Computed values

diamond-cubic Ge (Fd-3m, #227), substitutional silicon atom paired with a substitutional sulfur atom (Si_Ge–S_Ge), at the measured lattice, charge +1, spin 1/2, about Cs symmetry, nucleus: Ge with 4 Ge at 2.44 to 2.45 Å, 6.09 Å from the atom with the most spin
functional: HSE06
remark: the isotropic part lacks core polarization
isotropic ⁷³Ge hyperfine coupling a: -11.7 MHz
axial ⁷³Ge hyperfine coupling b (A∥ = a + 2b): -1.22 MHz